Calculated properties

crystal; method; remark; binding energy (at its deepest site, against the free atom, positive if bound) [eV]; energy relative to the free atom (at the transition state for passing through) [eV]; energy relative to an adatom on the pristine sheet (at its deepest site) [eV]; energy relative to an adatom on the pristine sheet (at the transition state for passing through) [eV]
Sn/1H-WSe2 free-standing monolayer with two adjacent top-face Se monovacancies (one Sn atom); HSE06+rVV10 on r2SCAN+rVV10 geometries; the same calculation in r2SCAN+rVV10 missed its lab check; 3.59; 1.75; -2.60; 2.73